Calculated properties

r²SCAN+rVV10 predicts that tetragonal BaFe$_{2}$HfO$_{6}$ (P4/mmm) has a density of states N(E) averaged over approximately E$_{F}$ ± 0.2 eV of 0.471 states/eV per atom, a spin polarization near E$_{F}$ of -54.37 % and a largest local magnetic moment (spin contribution) of 2.757 μ_B.
SCAN gives W7Mo (C2/m) (-1.2% biaxial strain in the (001) plane) a density of states N(E) averaged over approximately E$_{F}$ ± 0.2 eV of 0.432 states/eV per atom.
PBE gives hexagonal AlIn (P-6m2) a density of states N(E) averaged over approximately E$_{F}$ ± 0.2 eV of 0.458 states/eV per atom.
r2SCAN predicts that Ti2NBr (P-6m2) (+1% biaxial strain in the (0001) plane) has a density of states N(E) averaged over approximately E$_{F}$ ± 0.2 eV of 0.475 states/eV per atom and an average v$_{F}$ of 3.091 10⁵ m/s.
WC predicts that CdI2-type iridium ditelluride has a density of states N(E) averaged over approximately E$_{F}$ ± 0.2 eV of 0.596 states/eV per atom.
PBEsol gives Cu3Sn (P63/mmc) a density of states N(E) averaged over approximately E$_{F}$ ± 0.2 eV of 0.251 states/eV per atom.
r2SCAN gives rhombohedral RuNiGe$_{4}$ (R-3m) ([11-20] axis strained uniaxially by -1%) a density of states N(E) averaged over approximately E$_{F}$ ± 0.2 eV of 0.429 states/eV per atom.
r2SCAN gives trigonal WTiS$_{3}$Se (P3m1) a density of states N(E) averaged over approximately E$_{F}$ ± 0.2 eV of 0.261 states/eV per atom.